Simulation summary

Cu in Fm-3m, cleavage through a sheet of La on Cu sites in the (111) plane, 4.52 La per nm² or 1 per 4 primitive cells of the plane, neutral cell, cut between atomic planes 2.06 Å apart by RPBE on rescaled r²SCAN geometries (remark: not checked against measurements; the guests by themselves already part the crystal) -> change in rigid work of separation per La atom relative to the pure crystal -1.38 eV, rigid-block cohesive strength estimated at the separation of maximum traction in r2SCAN 6.62 GPa, peak traction change Δσ_max/σ_max,0 relative to the pure crystal (estimated at the r²SCAN peak opening) -61.8 %